DFT results

Na$_4$Tl$_3$CoO$_8$ (space group No. 166) was studied in HSE06, where its computed band gap with spin-orbit coupling equals 2.22 eV.
AlHf4N3 (space group P63/mmc) was studied in HSE06, where its computed band gap with spin-orbit coupling equals 0.00 eV.